Simulation summary

When WSc₆O₁₂ (R3̄) ([11̄00], [0001] shear strain component = +5.4%) is calculated with PBEsol, the frequency of the lowest Γ-point optical mode (negative values denote imaginary frequencies) is 123.7 cm⁻¹.
We ran GAM on AgTi₂ (I4/mmm) (uniaxially strained by +2% along [100], zero transverse strain) and found that its frequency of the lowest Γ-point optical mode (negative values denote imaginary frequencies) is 131.1 cm⁻¹.
When CdAgPdHf (F4̄3m) is calculated with HSE06, the frequency of the lowest Γ-point optical mode (negative values denote imaginary frequencies) is 94.57 cm⁻¹.
When Rh₂TiHf₃ (P4mm) is calculated with PBEsol (remark: without LO-TO splitting), the maximum zone-center phonon frequency (no LO-TO splitting) is 264 cm⁻¹.